Relaxed structures from a DFT study of atomic Al adsorbed on Al/Co-terminated CoAl(110) precovered with 14.3 Al per nm²

They can include metastable forms and reference structures, such as a clean host or a free molecule. Learned potentials proposed many of the starting structures, and made any amorphous part.

A slab (Al46Co32), relaxed in rev-vdW-DF2 with the first 32 atoms held:
78
Lattice="9.8332 0 0 -3.2777 9.2708 0 0 0 22.5" pbc="T T F"
Al 0 0 6
Co 2.458 0 6
Al 4.917 0 6
Co 7.375 0 6
Co -0.819 2.318 6
Al 1.639 2.318 6
Co 4.097 2.318 6
Al 6.555 2.318 6
Al -1.639 4.635 6
Co 0.819 4.635 6
Al 3.278 4.635 6
Co 5.736 4.635 6
Co -2.458 6.953 6
Al 0 6.953 6
Co 2.458 6.953 6
Al 4.917 6.953 6
Co 0.819 1.159 8.007
Al 3.278 1.159 8.007
Co 5.736 1.159 8.007
Al 8.194 1.159 8.007
Al 0 3.477 8.007
Co 2.458 3.477 8.007
Al 4.917 3.477 8.007
Co 7.375 3.477 8.007
Co -0.819 5.794 8.007
Al 1.639 5.794 8.007
Co 4.097 5.794 8.007
Al 6.555 5.794 8.007
Al -1.639 8.112 8.007
Co 0.819 8.112 8.007
Al 3.278 8.112 8.007
Co 5.736 8.112 8.007
Al 0.003 0.003 10.024
Co 2.458 0 10.008
Co 7.375 0 9.997
Co -0.819 2.318 10.01
Al 1.636 2.314 10.024
Co 4.097 2.318 9.996
Al 6.558 2.321 10.024
Co 0.819 4.636 9.997
Al 3.28 4.639 10.024
Co 5.736 4.635 10.008
Al 8.192 4.632 10.024
Al 4.914 6.95 10.024
Co -2.459 6.953 9.996
Al 0.002 6.957 10.024
Co 2.459 6.953 10.01
Al 1.636 9.267 10.024
Al 3.297 1.187 11.991
Al 8.199 1.165 11.992
Al 4.897 3.449 11.991
Al -0.004 3.471 11.992
Al 1.642 5.801 11.992
Al 6.575 5.821 11.991
Al -1.658 8.085 11.99
Al 3.273 8.106 11.992
Co 0.858 1.132 12.118
Co 5.749 1.15 12.052
Co 2.445 3.486 12.052
Co 7.337 3.503 12.116
Co -0.808 5.786 12.052
Co 4.135 5.768 12.117
Co 0.781 8.139 12.117
Co 5.724 8.12 12.053
Al 9.614 0.072 14.076
Al 6.697 2.135 14.073
Al 1.496 2.501 14.074
Al -1.421 4.564 14.075
Al 3.058 4.709 14.074
Al 0.14 6.771 14.075
Al 4.776 7.136 14.074
Al 1.858 9.198 14.074
Al 2.457 0 14.377
Al 5.736 4.637 14.379
Al 4.097 2.318 14.707
Al -2.458 6.953 14.706
Al -0.82 2.318 15.263
Al 2.458 6.954 15.262

A slab (Al46Co32), relaxed in rev-vdW-DF2 with the first 32 atoms held:
78
Lattice="9.8332 0 0 -3.2777 9.2708 0 0 0 22.5" pbc="T T F"
Al 0 0 6
Co 2.458 0 6
Al 4.917 0 6
Co 7.375 0 6
Co -0.819 2.318 6
Al 1.639 2.318 6
Co 4.097 2.318 6
Al 6.555 2.318 6
Al -1.639 4.635 6
Co 0.819 4.635 6
Al 3.278 4.635 6
Co 5.736 4.635 6
Co -2.458 6.953 6
Al 0 6.953 6
Co 2.458 6.953 6
Al 4.917 6.953 6
Co 0.819 1.159 8.007
Al 3.278 1.159 8.007
Co 5.736 1.159 8.007
Al 8.194 1.159 8.007
Al 0 3.477 8.007
Co 2.458 3.477 8.007
Al 4.917 3.477 8.007
Co 7.375 3.477 8.007
Co -0.819 5.794 8.007
Al 1.639 5.794 8.007
Co 4.097 5.794 8.007
Al 6.555 5.794 8.007
Al -1.639 8.112 8.007
Co 0.819 8.112 8.007
Al 3.278 8.112 8.007
Co 5.736 8.112 8.007
Al 0.009 0.003 10.015
Co -0.816 2.321 10.004
Al 1.643 2.322 10.038
Co 4.091 2.322 9.998
Al 6.559 2.327 10.003
Al -1.641 4.641 10.025
Co 0.82 4.635 10.016
Al 3.275 4.63 10.038
Co 5.737 4.64 10.01
Co -2.453 6.95 10.008
Co 2.457 6.949 10.003
Al 4.917 6.944 10.015
Al -0.006 6.953 10.025
Co -0.824 9.268 10.009
Al 1.631 9.265 10.003
Co 4.102 9.268 9.987
Al 3.275 1.161 12.008
Co 5.73 1.162 11.963
Al 8.196 1.153 11.996
Al -0.02 3.473 11.997
Al 4.913 3.478 12.007
Al 1.637 5.815 11.996
Al 3.283 8.111 11.993
Co 5.742 8.108 12.011
Co 0.835 1.15 12.072
Co 7.357 3.494 12.059
Co -0.811 5.788 12.093
Co 4.111 5.782 12.073
Al 6.567 5.814 12.052
Al -1.653 8.094 12.051
Co 0.797 8.123 12.058
Co 2.457 3.478 12.161
Al 6.628 2.157 13.991
Al 4.865 7.089 14.038
Al 1.819 9.25 13.991
Al 6.416 9.267 14.039
Al 1.323 2.485 14.125
Al -1.538 4.582 14.1
Al 3.01 4.882 14.127
Al 0.094 6.874 14.099
Al 3.958 2.416 14.525
Al 2.462 0.056 14.631
Al 5.68 4.616 14.629
Al 8.853 2.241 15.451
Al 2.479 7.132 15.474
Al 4.123 9.25 15.755
